Al(CH3O)(CH3)2* → Al(CH3O)(CH3)* + CH3* on D0₂₃ ZrAl3(110) (Al-terminated) was studied in harmonic transition-state theory on optB88-vdW//rev-vdW-DF2 (remark: the same calculation in rev-vdW-DF2 missed its lab check on barriers; no saddle, as the path falls straight to the products), where its 200 °C forward rate constant, log10(k/s⁻¹) equals 13.0, its 300 °C forward rate constant, log10(k/s⁻¹) equals 13.1, its 400 °C forward rate constant, log10(k/s⁻¹) equals 13.1, its log₁₀(k_−1/s⁻¹), reverse step, per site with θ = 1 for each reacting adsorbate, T = 300 °C equals 11.0 and its log10 of the reactive sticking coefficient at 300 °C equals 0.0.

the elementary step MoO2F2* → MoOF2* + O* on CO-covered Mo(110) with 10.7 preadsorbed CO per nm² (1.12 nm² cell) was studied in harmonic transition-state theory on r²SCAN+rVV10//rev-vdW-DF2 (remark: the same calculation in rev-vdW-DF2 missed its lab check on clean surfaces' barriers; the layer rearranges into a higher form than its reference, and a lower one may exist; may be too fast, as any rise to the separated fragments isn't counted), where its 200 °C forward rate constant, log10(k/s⁻¹) equals -1.3, its 300 °C forward rate constant, log10(k/s⁻¹) equals 1.0 and its 400 °C forward rate constant, log10(k/s⁻¹) equals 2.7.

the reaction Rh(CH2CHCHCH2)(Cp)* → Rh(Cp)* + CH2CHCHCH2* on Rh(100) was studied in harmonic transition-state theory on r²SCAN+rVV10//rev-vdW-DF2 (remark: the same calculation in rev-vdW-DF2 missed its lab check on barriers; an adsorbate's ring lies on the surface, and has nearly left its metal; it probably has a faster way to split), where its 200 °C forward rate constant, log10(k/s⁻¹) equals 5.8, its 300 °C forward rate constant, log10(k/s⁻¹) equals 7.0 and its 400 °C forward rate constant, log10(k/s⁻¹) equals 7.9.

Within harmonic transition-state theory on rev-vdW-DF2, the reaction RuHF4* + H* → RuF4* + H2* on the Al/Ru-terminated RuAl(110) surface (remark: this method missed its lab check on barriers; only an estimate, as no saddle converged) is found to have a 200 °C forward rate constant per site at unit coverages, log10(k/s⁻¹) of -0.3, a 300 °C forward rate constant per site at unit coverages, log10(k/s⁻¹) of 2.1, a 400 °C forward rate constant per site at unit coverages, log10(k/s⁻¹) of 3.9 and a log₁₀(k_−1/s⁻¹), reverse step, per site with θ = 1 for each reacting adsorbate, T = 300 °C of -0.2.

the CCCH2CH2C(O)O* + O* → CCCH2CHC(O)O* + OH* step on the (100) surface of Ir was studied in harmonic transition-state theory on r²SCAN+rVV10//rev-vdW-DF2 (remark: the same calculation in rev-vdW-DF2 missed its lab check on barriers; the barrier may be too low, as DFT didn't follow the whole path), where its 200 °C forward rate constant per site at unit coverages, log10(k/s⁻¹) equals 0.4, its 300 °C forward rate constant per site at unit coverages, log10(k/s⁻¹) equals 2.5, its 400 °C forward rate constant per site at unit coverages, log10(k/s⁻¹) equals 3.9 and its log₁₀(k_−1/s⁻¹), reverse step, per site with θ = 1 for each reacting adsorbate, T = 300 °C equals 1.6.

Within harmonic transition-state theory on optB88-vdW//rev-vdW-DF2, the reaction SiHF2* → SiHF* + F* on Co/Si-terminated CoSi2(110) (remark: the same calculation in rev-vdW-DF2 missed its lab check on barriers) is found to have a 200 °C forward rate constant, log10(k/s⁻¹) of 6.6, a 300 °C forward rate constant, log10(k/s⁻¹) of 7.8, a 400 °C forward rate constant, log10(k/s⁻¹) of 8.6 and a log₁₀(k_−1/s⁻¹), reverse step, per site with θ = 1 for each reacting adsorbate, T = 300 °C of 10.0.

the reaction AlH(Cp)* → AlH* + (Cp)* on Al-terminated NiAl(100) was studied in harmonic transition-state theory on RPBE//rev-vdW-DF2 (remark: an adsorbate's ring lies on the surface, and has nearly left its metal; the barrier may be far too high, as the path may not begin at the reactant's lowest pose; no saddle, as the path falls straight to the products), where its 200 °C forward rate constant, log10(k/s⁻¹) equals 8.5, its 300 °C forward rate constant, log10(k/s⁻¹) equals 9.5 and its 400 °C forward rate constant, log10(k/s⁻¹) equals 10.2.

Within harmonic transition-state theory on optB88-vdW//rev-vdW-DF2, the surface reaction SiCl4* → SiCl3* + Cl* over Si-terminated Mo3Si(110) with a preadsorbed Cl density of 7.4 per nm² (1.35 nm² cell) (remark: the same calculation in rev-vdW-DF2 missed its lab check on clean surfaces' barriers; the layer rearranges into a higher form than its reference, and a lower one may exist; may be too fast, as any rise to the separated fragments isn't counted) is found to have a 200 °C forward rate constant, log10(k/s⁻¹) of -7.4, a 300 °C forward rate constant, log10(k/s⁻¹) of -4.0, a 400 °C forward rate constant, log10(k/s⁻¹) of -1.7 and a log10 of the reactive sticking coefficient at 300 °C, neglecting site blocking by the layer of -16.0.

Within harmonic transition-state theory on RPBE//rev-vdW-DF2, the reaction TiCpCl3* → TiCpCl2* + Cl* on Si-terminated C54-TiSi2(111) precovered with 8.8 Si per nm² (1.36 nm² cell) (remark: may be too fast, as any rise to the separated fragments isn't counted; the reactant is unbound in this method, so this means little) is found to have a 200 °C forward rate constant, log10(k/s⁻¹) of 3.9, a 300 °C forward rate constant, log10(k/s⁻¹) of 5.4 and a 400 °C forward rate constant, log10(k/s⁻¹) of 6.4.

Within harmonic transition-state theory on optB88-vdW//rev-vdW-DF2, Si2Cl6* scission to SiCl2SiCl3* + Cl* over Ni-terminated δ-phase Ni2Si (100) (lattice axes b < a < c) carrying 1.9 preadsorbed PF3 per nm² (1.05 nm² cell) (remark: the same calculation in rev-vdW-DF2 missed its lab check on clean surfaces' barriers; may be too fast, as any rise to the separated fragments isn't counted) is found to have a 200 °C forward rate constant, log10(k/s⁻¹) of 7.9, a 300 °C forward rate constant, log10(k/s⁻¹) of 8.7 and a 400 °C forward rate constant, log10(k/s⁻¹) of 9.2.

the reaction Ru(PhEt)(chd)* → Ru(cyclo[C(CHCH3)CHCHCHCHCH])(chd)* + H* on Ru(0001) precovered with 7.5 CO per nm² (1.59 nm² cell, PhEt: ethylbenzene, chd: 1,3-cyclohexadiene) was studied in harmonic transition-state theory on rev-vdW-DF2 (remark: this method missed its lab check on clean surfaces' barriers; the barrier may be too high, as the path starts above the reactants' lowest state; may be too fast, as any rise to the separated fragments isn't counted), where its 200 °C forward rate constant, log10(k/s⁻¹) equals 9.4, its 300 °C forward rate constant, log10(k/s⁻¹) equals 10.1 and its 400 °C forward rate constant, log10(k/s⁻¹) equals 10.6.

the reaction cyclo[C(CH)CHCHCHCH]* → cyclo[CCHCHCHCH]* + CH* on Si-terminated HfSi(210) (axes b < c < a) was studied in harmonic transition-state theory on RPBE//rev-vdW-DF2, where its 200 °C forward rate constant, log10(k/s⁻¹) equals -3.8, its 300 °C forward rate constant, log10(k/s⁻¹) equals -0.8, its 400 °C forward rate constant, log10(k/s⁻¹) equals 1.3 and its log₁₀(k_−1/s⁻¹), reverse step, per site with θ = 1 for each reacting adsorbate, T = 300 °C equals -3.5.

the splitting of SiH3SiH2SiH2* into SiH3SiH2* and SiH2* on the (010) face of NiSi terminated by nickel and silicon (b the shortest axis, c the longest) was studied in harmonic transition-state theory on r²SCAN+rVV10//rev-vdW-DF2 (remark: the same calculation in rev-vdW-DF2 missed its lab check on barriers; an adsorbate has partly split; the barrier may be far too high, as the path may not begin at the reactant's lowest pose), where its 200 °C forward rate constant, log10(k/s⁻¹) equals 6.3, its 300 °C forward rate constant, log10(k/s⁻¹) equals 7.5 and its 400 °C forward rate constant, log10(k/s⁻¹) equals 8.3.

Within harmonic transition-state theory on RPBE//rev-vdW-DF2, the reaction Al(N(CH3)2)3* → Al(N(CH3)2)2* + N(CH3)2* on Al-terminated θ-CuAl2(001) precovered with 8.2 Cl per nm² (1.83 nm² cell) (remark: the surface itself rearranges; the layer rearranges into a higher form than its reference, and a lower one may exist; getting through the layer probably has a higher barrier; only an estimate, as no saddle converged; may be too fast, as any rise to the separated fragments isn't counted; the reactant is unbound in this method, so this means little) is found to have a 200 °C forward rate constant, log10(k/s⁻¹) of -26.6, a 300 °C forward rate constant, log10(k/s⁻¹) of -20.5 and a 400 °C forward rate constant, log10(k/s⁻¹) of -16.2.

Within harmonic transition-state theory on rev-vdW-DF2, the step Al(CH3)I* → AlI* + CH3* on the (001) surface of η2-CuAl (b < c < a) with Al/Cu termination (remark: this method missed its lab check on barriers) is found to have a 200 °C forward rate constant, log10(k/s⁻¹) of 5.1, a 300 °C forward rate constant, log10(k/s⁻¹) of 6.3, a 400 °C forward rate constant, log10(k/s⁻¹) of 7.2 and a log₁₀(k_−1/s⁻¹), reverse step, per site with θ = 1 for each reacting adsorbate, T = 300 °C of 5.9.

Within harmonic transition-state theory on r²SCAN+rVV10//rev-vdW-DF2, the decomposition of chemisorbed or physisorbed Hf(NH)Br3 to surface-bound Hf(NH)Br2 and Br on Hf/N-terminated HfN(100) (remark: the same calculation in rev-vdW-DF2 missed its lab check on barriers) is found to have a 200 °C forward rate constant, log10(k/s⁻¹) of 4.8, a 300 °C forward rate constant, log10(k/s⁻¹) of 6.2, a 400 °C forward rate constant, log10(k/s⁻¹) of 7.2 and a log₁₀(k_−1/s⁻¹), reverse step, per site with θ = 1 for each reacting adsorbate, T = 300 °C of 10.8.

the reaction Ir(PF3)* → Ir* + PF3* on Si-terminated IrSi(011) (axes b < a < c) precovered with 10.2 P per nm² (1.57 nm² cell) was studied in harmonic transition-state theory on r²SCAN+rVV10//rev-vdW-DF2 (remark: the same calculation in rev-vdW-DF2 missed its lab check on clean surfaces' barriers), where its 200 °C forward rate constant, log10(k/s⁻¹) equals -6.7, its 300 °C forward rate constant, log10(k/s⁻¹) equals -3.1 and its 400 °C forward rate constant, log10(k/s⁻¹) equals -0.6.

SiHBr2* → SiBr2* + H* on the Si-terminated Mo5Si3(110) surface was studied in harmonic transition-state theory on optB88-vdW//rev-vdW-DF2 (remark: the same calculation in rev-vdW-DF2 missed its lab check on barriers), where its 200 °C forward rate constant, log10(k/s⁻¹) equals 6.3, its 300 °C forward rate constant, log10(k/s⁻¹) equals 7.5, its 400 °C forward rate constant, log10(k/s⁻¹) equals 8.4 and its log₁₀(k_−1/s⁻¹), reverse step, per site with θ = 1 for each reacting adsorbate, T = 300 °C equals 5.9.

Within harmonic transition-state theory on RPBE//rev-vdW-DF2, hydrogen transfer from cyclo[CH2CH2CH2CH2CHCH]* to the Si-terminated hexagonal-phase MoSi2(10-11) surface, giving cyclo[CH2CH2CH2CHCHCH]* + H* is found to have a 200 °C forward rate constant, log10(k/s⁻¹) of -4.1, a 300 °C forward rate constant, log10(k/s⁻¹) of -1.1, a 400 °C forward rate constant, log10(k/s⁻¹) of 1.0, a log₁₀(k_−1/s⁻¹), reverse step, per site with θ = 1 for each reacting adsorbate, T = 300 °C of 3.4 and a log10 of the reactive sticking coefficient at 300 °C of -15.2.

the reaction Si3H8* → SiH3SiHSiH3* + H* on Si-terminated NiSi2(111) precovered with 1.7 PF3 per nm² (1.15 nm² cell) was studied in harmonic transition-state theory on optB88-vdW//rev-vdW-DF2 (remark: the same calculation in rev-vdW-DF2 missed its lab check on clean surfaces' barriers), where its 200 °C forward rate constant, log10(k/s⁻¹) equals 5.7, its 300 °C forward rate constant, log10(k/s⁻¹) equals 6.9, its 400 °C forward rate constant, log10(k/s⁻¹) equals 7.7 and its log10 of the reactive sticking coefficient at 300 °C, neglecting site blocking by the layer equals -3.2.

Within harmonic transition-state theory on optB88-vdW//rev-vdW-DF2, SiBrI2_ad → SiI2_ad + Br_ad on the (010) facet of ScSi terminated by both Sc and Si (axis lengths c < a < b) (remark: the same calculation in rev-vdW-DF2 missed its lab check on barriers; the saddle is mainly another motion than the bond's breaking; a reactant or product has no intact minimum; further bonds break past the saddle) is found to have a 200 °C forward rate constant, log10(k/s⁻¹) of 12.2, a 300 °C forward rate constant, log10(k/s⁻¹) of 12.2 and a 400 °C forward rate constant, log10(k/s⁻¹) of 12.2.

the reaction Ni(Cp)* → Ni(cyclo[CCHCHCHCH])* + H* on Al-terminated Ni2Al3(10-11) was studied in harmonic transition-state theory on r²SCAN+rVV10//rev-vdW-DF2 (remark: the same calculation in rev-vdW-DF2 missed its lab check on barriers), where its 200 °C forward rate constant, log10(k/s⁻¹) equals -3.9, its 300 °C forward rate constant, log10(k/s⁻¹) equals -1.0, its 400 °C forward rate constant, log10(k/s⁻¹) equals 1.0 and its log₁₀(k_−1/s⁻¹), reverse step, per site with θ = 1 for each reacting adsorbate, T = 300 °C equals 0.9.

NbI5(ads) → NbI4(ads) + I(ads) on NbSi2(10-12) (Si termination, H precoverage 9.8 nm⁻²) (1.53 nm² cell) was studied in harmonic transition-state theory on rev-vdW-DF2 (remark: this method missed its lab check on clean surfaces' barriers; the surface itself rearranges; the layer rearranges into a higher form than its reference, and a lower one may exist; may be too fast, as any rise to the separated fragments isn't counted), where its 200 °C forward rate constant, log10(k/s⁻¹) equals 10.1, its 300 °C forward rate constant, log10(k/s⁻¹) equals 10.6 and its 400 °C forward rate constant, log10(k/s⁻¹) equals 10.9.

the Langmuir–Hinshelwood reaction of TaNI3* with H* yielding TaNI2* and HI* on N-terminated epsilon-TaN(10-11) was studied in harmonic transition-state theory on optB88-vdW//rev-vdW-DF2 (remark: the same calculation in rev-vdW-DF2 missed its lab check on barriers; the barrier may be too low, as DFT didn't follow the whole path; the saddle is mainly another motion than the bond's breaking), where its 200 °C forward rate constant per site at unit coverages, log10(k/s⁻¹) equals -14.8, its 300 °C forward rate constant per site at unit coverages, log10(k/s⁻¹) equals -9.8 and its 400 °C forward rate constant per site at unit coverages, log10(k/s⁻¹) equals -6.3.